the gas-phase dissociative ionization e⁻ + TeMe(NCO) → TeMe + NCO⁺ + 2 e⁻ | ωB97M-V//ωB97X-D3(BJ) (remark: not checked against measurements) | thermochemical threshold energy at 0 K: 14.18 eV
hydroxylated (101) surface of α-cristobalite SiO2, 4.9 OH nm⁻², all single silanols, reaction O-SiMe3* + OH → O-SiMe2(OH)* + Me (ligand's substitution by a radical; following O-H* + SiMe3(NMe2) → O-SiMe3* + HNMe2; the grafted Si is bonded to one O of the surface), slab model with a 1.63 nm² lateral cell | HSE06-D3(BJ)//r2SCAN+rVV10 (remark: not checked against measurements; a barrierless path may exist; other bonds change too) | activation barrier (from an intermediate): 1.41 eV | transition-state energy (relative to the separated reactants): 0.14 eV | reverse barrier (from an intermediate): 2.03 eV